Task: estimate the DFT (r2SCAN) result for the Va_Ge–C_Ge complex in diamond-cubic Ge (space group Fd3̄m, #227) (energetically preferred configuration in each charge state).
Answer: trace of the relaxation volume tensor for q = -2, EF at the VBM -31.8 Å³, relaxation volume ΔV_rel of the -2 charge state, Fermi energy at the conduction band edge -46.7 Å³, minimum dE_f/dε over defect orientations for biaxial tensile strain in the (001) plane, q = -2, EF at the VBM 164 meV/%, maximum dE_f/dε over defect orientations for biaxial tensile strain in the (001) plane, q = -2, EF at the VBM 229 meV/%, lowest slope of formation energy vs. tensile strain among defect orientations, uniaxial stress along [110], charge -2, Fermi level at the valence band maximum 49 meV/% and formation energy change per unit tensile strain under [110] uniaxial stress, highest value over orientations, q = -2, EF at the valence band maximum 175 meV/%

Task: estimate the ωB97M-V//ωB97X-D3(BJ) result for the gas-phase insertion Mo((CH3)3CN)2Cl2 + SiF2 → Mo((CH3)3CN)2(SiClF2)Cl (remark: this method missed its lab check on transition metals' reaction enthalpies).
Answer: 298 K reaction enthalpy -148.1 kJ mol⁻¹, Gibbs free energy change for the reaction at 100 °C and 1 bar -81.0 kJ mol⁻¹, Gibbs free energy change for the reaction at 200 °C and 1 bar -62.3 kJ mol⁻¹, Gibbs free energy change for the reaction at 300 °C and 1 bar -43.7 kJ mol⁻¹ and Gibbs free energy change for the reaction at 400 °C and 1 bar -25.3 kJ mol⁻¹

Q: What does PBEsol on r2SCAN+rVV10 geometries give for a shorted capacitor of polar (Pca21) Hf0.5Zr0.5O2 (001) between W(110) electrodes (8 cation planes thick, ordered alloy, bcc W strained to fit the film, single domain, polarization counted from cubic fluorite, with Ga in place of all the outermost cations and 1/2 O removed for each outermost cation at its top interface, polarized toward the top interface) (remark: not checked against measurements; an interface reacted)?
A: The out-of-plane electric field in the film (negative when opposite to the polarization) is 1.8 MV/cm.

Q: What does B3LYP-D4/C-PCM give for the second transition state in the aqueous cleavage of the Si-O bond of SiH2(SiH3)-OH (a cluster model of silicon) by water (3 further explicit waters, in pure water, associative path; at this point: Si-O breaks and 2 H transfers)?
A: The distance between the central Si and the leaving O is 1.875 angstrom and the modulus of the imaginary frequency ωi is 300 1/cm.

Q: What does hybrid DFT (HSE06) give for Si on Hf's site near the interface of monoclinic HfO2(001) on amorphous SiO2 (1.3 Å into the monoclinic HfO2 from interface 1, at a site bonded to 7 O) (remark: one site in one model; a metastable level; this method missed its lab check)?
A: The vertical -1→-2 transition level above the VBM of monoclinic HfO₂ is 6.10 eV, the lattice relaxation energy following the vertical -1 → -2 transition is 1.35 eV, the vertical -2→-1 transition level above the VBM of monoclinic HfO₂ is 2.98 eV, the lattice relaxation energy following the vertical -2 → -1 transition is 1.77 eV and the ΔQ between the relaxed geometries of charge states -1 and -2 is 3.5 amu^½ Å.

Q: What does TASK on r2SCAN geometries give for ZnSe:I (F-43m, N_I = 3.4×10²⁰ cm⁻³, 1.56% of Se sites) (non-SOC calculation, ordered array of neutral impurities, host at its undoped r2SCAN lattice constants) (remark: the same calculation in HSE06 missed its lab check)?
A: The Burstein–Moss shift ΔEBM (undoped host, rigid bands, same electron concentration) is 0.845 eV, the optical effective mass m*_opt from rigidly filling the undoped host's conduction band with as many electrons is 0.321 m_0 and the bare plasma frequency ωp of the pristine host under rigid-band n-type doping to the same carrier density is 1.22 eV.

Task: estimate the RPBE//rev-vdW-DF2 result for the CH₃C(O)CHC(CH₂)O* → CH₃CCHC(CH₂)O* + O* step on the (101) face of Al/Cu-terminated θ-CuAl₂ (remark: not checked against measurements).
Answer: reaction energy at infinite separation of the adsorbed species -0.52 eV

Q: What does DFT (r2SCAN) give for an O atom (bonded to 1 Ga and 2 Zn; 3.60 Å from the defect) at an O vacancy (charge 0; the missing O was bonded to 1 Ga and 3 Zn; nearest metals Zn at 1.7 Å, Zn at 1.7 Å, Zn at 1.9 Å, Ga at 2.1 Å and Ga at 3.3 Å) in In-Ga-Zn oxide (amorphous, 1:3:6 metal atomic ratio) (remark: not checked against measurements; a learned potential made the glass; with the core hole its sign may differ)?
A: The O 1s binding energy shift in the initial-state approximation, relative to the O mean in the pristine film is -0.50 eV and the initial-state O 1s core-level shift (CLS) from the same atom's binding energy in the pristine structure is -0.12 eV.

Q: What does hybrid DFT (HSE06) give for the P_C–F_C complex in 4H-SiC (space group P6₃mc, #186) (4H polytype, charge +1, spin 1/2, on the quasi-cubic site of C and the quasi-cubic site of C, about C1 symmetry, nucleus: C with 4 Si at 1.87 to 1.89 Å, 4.98 Å from the atom with the most spin)?
A: The isotropic ¹³C hyperfine coupling constant is 27.6 MHz, the b(¹³C) (where A∥ = a + 2b) is 2.33 MHz, the local spin population from Voronoi analysis is 0.026 electrons, the local s-channel spin population (PAW-sphere projection) is 0.004 electrons and the atomic p spin population ρp (PAW sphere) is 0.012 electrons.

Task: estimate the rev-vdW-DF2 result for MoBr₄ on Si-terminated Mo₃Si(110) with 14.8 H atoms per nm² preadsorbed (supercell area of 1.35 nm²) (remark: this method missed its lab check on clean surfaces; the layer rearranges into a higher form than its reference, and a lower one may exist; an adsorbed state may be short-lived; it may split as it lands).
Answer: change in adsorption energy relative to the clean surface (positive = weaker binding) 0.53 eV

Task: estimate the HISS result for the Fᵢ–Li_Ga complex in wurtzite GaN (space group P6₃mc, #186) (net magnetization 0 μB (q = -1), 1 μB (q = -2)) (remark: a lower electronic state was found; such values missed their lab check).
Answer: E_rel (q = -1, from the q = -2 geometry) 2.70 eV

Task: estimate the RPBE on rescaled r2SCAN geometries result for Cᵢ in rhodium silicide (RhSi) (space group Pnma, #62) (p(CH₄) = p(H₂) = 1 bar, assuming no compound formation) (remark: not checked against measurements).
Answer: log10 of the equilibrium concentration of dissolved C in atoms per host atom at 100 °C -51.2, log10 of the equilibrium concentration of dissolved C in atoms per host atom at 400 °C -26.1 and log10 of the equilibrium concentration of dissolved C in atoms per host atom at 800 °C -14.1

Task: estimate the hybrid DFT (HSE06) result for W on Sr's site in Aurivillius-phase SrBi2Ta2O9 (space group Cmc21).
Answer: zero-phonon energy for hole capture at a centre of charge +3 2.53 eV, lattice relaxation energy for hole capture by the +3 charge state 1.17 eV, mean phonon energy Eph for capture of a hole by the +3 charge state 64 meV, classical hole capture barrier (q = +3) 0.40 eV, luminescence band maximum for radiative capture of a hole by the defect with charge +3 1.36 eV and free-to-bound emission linewidth at 300 K (hole capture in charge state +3) 0.70 eV

Task: estimate the PBE0-D3(BJ)//ωB97X-D3(BJ) result for gaseous Sc(OAc)3 (name: tris(acetato)scandium) (remark: not checked against measurements; the ion is at best metastable).
Answer: adiabatic electron affinity (AEA) -0.18 eV and vertical detachment energy (VDE) of the anion 1.55 eV

Q: What does ωB97M-V/SMD//B3LYP-D4 give for aqueous V-O scission with H₂O₂ as the etching species (no O-O cleavage, VO(OH)₂-OVO(OH)₂ cluster for V₂O₅) (3 additional explicit water molecules, 1 M etchant, pathway in which the metal first binds the incoming group) (remark: this method missed its lab check; includes the metal's uptake of water; the metal may hold too few waters; forms with a further bridge, which can be much lower, were left out)?
A: The electronic energy of the pre-reaction complex with respect to the separated reactants is -42.3 kJ mol⁻¹, the electronic energy ΔE of the first TS (formation of the vanadium-oxygen bond) with the isolated reactants as zero is -21.2 kJ mol⁻¹ and the third-step (H transfer) transition-state electronic energy relative to the reactants at infinite separation is -36.3 kJ mol⁻¹.

Q: What does r2SCAN molecular dynamics give for the recoil ejection of Hf from the surface of S-substituted monoclinic HfO₂(1̄11) (6.9 S/nm² on O sites, starting from the bare surface) (kick along the outward normal to the Hf atom, which has 5 Hf-S bonds to the surface and lies 1.21 Å below the highest atom, 1.31 nm² cell at 0 K, one trajectory after a recoil of 16.09 eV, the departing fragment being the kicked atoms with any ligands that hung on them, less any that have broken away)?
A: The departing fragment's kinetic energy normal to the surface at 109.37 fs is 4.65 eV, the departing fragment's kinetic energy normal to the surface at 133.37 fs is 2.13 eV and the departing fragment's kinetic energy normal to the surface at 232.68 fs is 0.19 eV.

Task: estimate the r2SCAN+rVV10 result for initially bare InP(110), after adsorbing 2.7 N per nm² (1.47 nm² cell) (remark: a rebuilt layer, which a real surface needn't reach).
Answer: Bader charge before modification (mean), lifted surface In bonded to 1 added N 0.87 e and mean Bader charge after the modification, lifted surface In bonded to 1 N of the added atoms 0.68 e

Q: What does rev-vdW-DF2 give for gaseous OsC8H7O2, the monomer of Os2(C5H4Me)2(CO)4 (from the solid, SG P21/c, 2 formula units in the primitive cell, packing transferred from the Ru analogue (hypothetical))?
A: The dipole moment μ is 4.85 D and the harmonic frequency of the softest vibrational mode is 24 1/cm.

Task: estimate the HISS + one-dimensional multiphonon theory with HSE06 coupling result for the Hᵢ–Mg_Al complex in alpha-Al₂O₃ (total magnetization (μB): 1 for q = -1, 0 for q = -2, metastable minimum for q = -1) (remark: one charge is never the lowest (negative U); the pair isn't bound at some charges; from an extrapolated curve; other routes probably dominate; depends on where the coupling is taken; such values missed their lab check badly, and real capture can be far faster).
Answer: hole trapping cross-section at 300 K, direct multiphonon mechanism, trap charge -2 before capture 2.2e-23 cm²

Task: estimate the DFT-PBEsol result for layered hexagonal (held flat) GaN with Be on 4.17% of the cation sites and Ti on 4.17% of the cation sites (stress-free, one quasi-random Ga44Be2Ti2N48 cell) (remark: not checked against measurements).
Answer: lattice constant a 3.290 angstrom and c lattice parameter 4.726 angstrom

Q: What does harmonic transition-state theory on rev-vdW-DF2 give for the decomposition of H₂O* into OH* and H* over Ir(111) with MeCp preadsorbed at 1.9 × 10¹⁴ cm⁻² (supercell area of 1.61 nm²) (remark: this method missed its lab check on clean surfaces' barriers)?
A: The log10 k_fwd (s⁻¹) at 200 °C is 5.2, the log10 k_fwd (s⁻¹) at 300 °C is 6.2, the log10 k_fwd (s⁻¹) at 400 °C is 6.9 and the base-10 logarithm of the per-site reverse rate constant in s⁻¹ at 300 °C and unit coverages is 8.0.

Task: estimate the r2SCAN on HSE06 geometries result for Cu on B's site in BN (space group F-43m) (charge +1, spin 3/2, about Td symmetry, nucleus: B with 4 N at 1.54 to 1.57 Å, 2.61 Å from the atom with the most spin, mean of 12 alike) (remark: in a test radical the isotropic part was over 25% off the all-electron value).
Answer: a_iso(¹¹B) -4.53 MHz and axial part b of the boron-11 hyperfine tensor (where A∥ = a + 2b) 0.88 MHz

Task: estimate the r2SCAN+rVV10 result for a shorted capacitor of wurtzite Al0.86Sc0.14N (0001) between N-ended VN(111) electrodes (8 cation planes thick, ordered alloy with zigzag chains of the rarer cation, rock-salt VN strained to fit the film, abrupt single-domain model, planes counted from the interface that the polarization points away from) (remark: not checked against measurements; an electrode reconstructed).
Answer: layer-resolved out-of-plane cation–anion polar shift (cation layer 1) 0.52 angstrom, layer-resolved out-of-plane cation–anion polar shift (cation layer 2) 0.55 angstrom, layer-resolved out-of-plane cation–anion polar shift (cation layer 3) 0.56 angstrom, layer-resolved out-of-plane cation–anion polar shift (cation layer 4) 0.56 angstrom, layer-resolved out-of-plane cation–anion polar shift (cation layer 5) 0.56 angstrom and layer-resolved out-of-plane cation–anion polar shift (cation layer 6) 0.56 angstrom

Q: What does harmonic transition-state theory on RPBE//rev-vdW-DF2 give for HCOOH* → CHOH* + O* on Ru(0001) precovered with 4.9 C₂H₅/nm² (supercell area of 1.02 nm²) (remark: the layer has a lower arrangement that the search missed; the barrier may be too high, as the path starts above the reactants' lowest state; the search may have missed a lower arrangement of the layer; the reactant is unbound in this method, so this means little)?
A: The log10 k_fwd (s⁻¹) at 200 °C is -3.0, the log10 k_fwd (s⁻¹) at 300 °C is -0.4 and the log10 k_fwd (s⁻¹) at 400 °C is 1.5.